| Formula | Symmetry | Method | Mean atomic volume [Å^3/atom] |
|---|---|---|---|
| YZn₃GaBi₄ | P1, triclinic | r²SCAN+rVV10 | 25.3 |
| Hf₅FePd₁₄ | P4/m, tetragonal | r2SCAN | 15.7 |